LDA predicts that Fe6CoNi5 (P2/m) (at 9 GPa) has a magnetic moment per atom of 1.5 μB/atom.

As measured, unstrained Co0.6Ni0.4 (alloy, Fm-3m) has a saturation moment per atom of 1.33 μB. PBEsol gives Co$_{3}$Ni$_{2}$ (P4/mmm) (ε$_{biax}$ = +1.5% in the (110) plane) a magnetic moment per atom of 1.3 μB/atom.

N12 gives B20 chromium monogermanide (P2$_{1}$3) (-1.5% uniaxial strain parallel to [111]) a magnetic moment per atom of 0.3 μB/atom.

mBEEF gives TiTa4Fe5 (P4/mmm) (+2.4% biaxial strain in the (001) plane, other dimensions held) (remark: doubtful) a magnetic moment per atom of 0.4 μB/atom.

HSE06 gives Fe$_{2}$Ir$_{4}$Pt$_{3}$ (C2/m) (same cell size and shape as Fe$_{2}$Ir$_{4}$Ni$_{3}$) a magnetic moment per atom of 0.9 μB/atom.

r2SCAN predicts that Fe8Co4PbGe3 (P-43m) has a magnetic moment per atom of 1.5 μB/atom.

PBEsol gives GdSH (P4/nmm) (under an applied pressure of 4 GPa) a magnetic moment per atom of 2.3 μB/atom.

rev-vdW-DF2 gives TiMnSe$_{4}$ (P2/m) a magnetic moment per atom of 0.4 μB/atom.

r2SCAN predicts that CrPd$_{2}$ (P2$_{1}$/m) has a magnetic moment per atom of 0.0 μB/atom.

PBEsol predicts that MnRuGe (P6$_{3}$/mmc) (same cell size and shape as MnCoGe) has a magnetic moment per atom of 0.8 μB/atom.

v2-sregTM gives Fe$_{2}$Ru$_{9}$Cu (P4/mmm) (ε$_{biax}$ = +1.5% in the (001) plane, all other strains zero) a magnetic moment per atom of 0.1 μB/atom.

PBEsol gives GdCoC$_{2}$ (Cc) a magnetic moment per atom of 1.8 μB/atom.

LDA+U gives NpO$_{2}$F$_{2}$ (neptunyl fluoride) (R$\bar{3}$m) a magnetic moment per atom of 0.2 μB/atom.

rev-vdW-DF2+SOC gives U$_{2}$Rh$_{2}$In (P4/mbm) a magnetic moment per atom of 0.4 μB/atom.

SOGGA11 predicts that MnNi$_{2}$As (P4/mmm) has a magnetic moment per atom of 0.0 μB/atom.

rVV10 predicts that C$_{10}$H$_{2}$CuF$_{12}$O$_{4}$ (P$\bar{1}$) (under an applied pressure of 1 GPa) has a magnetic moment per atom of 0.0 μB/atom.

MS0 predicts that Ti$_{3}$Nb$_{3}$Pb$_{2}$ (R32) has a magnetic moment per atom of 0.2 μB/atom.

BEEF-vdW predicts that Ir$_{7}$Ni$_{3}$ (C2/m) (ε$_{biax}$ = +1.5% in the (001) plane) (remark: doubtful) has a magnetic moment per atom of 0.2 μB/atom.

r2SCAN gives CuZrF$_{6}$ (copper(II) hexafluorozirconate) (I4/m) a magnetic moment per atom of 0.1 μB/atom.

r2SCAN gives MgPt$_{2}$Ni (P4/mmm) (↑↓↑↓ spin stacking of (100) planes) a magnetic moment per atom of 0.0 μB/atom.

PBEsol predicts that AgCo$_{4}$Ni$_{3}$ (C2/m) has a magnetic moment per atom of 1.1 μB/atom.

SOGGA gives VS (vanadium monosulfide) (P6$_{3}$mc) (parallel spins) a magnetic moment per atom of 1.1 μB/atom.

HLE17 gives MoCu3Co2 (P-6m2) a magnetic moment per atom of 0.6 μB/atom.

HSE06 gives Cs2CrClBr5 (I4mm) (spins alternating (101) planes) a magnetic moment per atom of 0.0 μB/atom.